DFT results

r2SCAN+rVV10 predicts that the W_3 cluster on α-cristobalite SiO2(101) (4.9 Si-H/nm²) (most favorable lying-down configuration) has a shortest intracluster W–W distance of 2.26 Å, a shortest adsorbate–H(surface) distance of 2.04 Å, a Σq_Bader over the cluster atoms of 0.13 e, a net spin magnetization of the cluster by Hirshfeld partitioning of 0.1 Bohr magnetons and an adhesion energy relative to the free cluster frozen in its supported geometry (positive = bound) of 0.94 eV.

r2SCAN+rVV10 gives a 6-atom W cluster on bare hexagonal La2O3(0001) (lowest heaped or upright form) a shortest intracluster W–W distance of 2.39 Å, a shortest adsorbate–O(surface) distance of 2.02 Å, a Σq_Bader over the cluster atoms of 0.35 e, a net spin magnetization of the cluster by Hirshfeld partitioning of 1.5 Bohr magnetons and an adhesion energy relative to the free cluster frozen in its supported geometry (positive = bound) of 7.45 eV.